the aqueous cleavage of the Ge-O bond of Ge(GeH3)(OH)2-OGeH3 (a cluster model of germanium's native oxide) by HF, 3 further explicit waters, etchant at 1 mol/L, associative path | B3LYP-D4/C-PCM (remark: this method missed its lab check) | rise in G at 25 °C evaluated between the same two points as the ωB97M-V barrier 54.4 kJ mol⁻¹
an O vacancy with added F near the interface of amorphous Al2O3 on amorphous SiO2, 2.1 Å into the amorphous Al2O3 from interface 1 | r2SCAN (remark: one site in one model; an unsure charge correction; a lower structure may be missing; not checked against measurements) | DFT reaction energy of passivation against F2 molecules, EF at mid-gap in amorphous Al2O3 (negative values exothermic) -5.33 eV | passivation reaction energy at the midgap Fermi level of amorphous Al2O3, HF consumed and 1/2 H2 formed (negative if exothermic) -2.51 eV
(Ca, Hf) co-doped layered hexagonal AlN with 8.33% Ca and 8.33% Hf on the cation sites, layers held flat, -3% biaxial strain relative to the wurtzite phase's (0001) plane, one Al40Ca4Hf4N48 SQS cell | PBEsol (remark: not checked against measurements) | unit-cell parameter a 3.114 Å | c-axis length 4.794 Å
titanium carbosilicide in No. 194, bound H–vacancy pair, with the vacancy on the Ti site,, energetically preferred site on the Ti sublattice | RPBE on rescaled r2SCAN geometries (remark: not checked against measurements; the lone vacancy reconstructs, with one Si atom moved from its own site to a site of Ti) | base-10 logarithm of the number of vacancies per host atom needed to bind half of the hydrogen atoms at 100 °C -15.5 | base-10 logarithm of the number of vacancies per host atom needed to bind half of the hydrogen atoms at 400 °C -8.6 | base-10 logarithm of the number of vacancies per host atom needed to bind half of the hydrogen atoms at 800 °C -5.3